Simulation summary

crystal, symmetry, case, method, remark, ω_max(Γ) [cm^-1]
ZnCo4Zr3, "R-3m, no. 166", -, MACE-MPA-0 (machine-learned potential), without LO-TO splitting, 212
Ga2Ca3O6, "I4/mmm, no. 139", at a pressure of 3 GPa, DFT-PBEsol, without LO-TO splitting, 707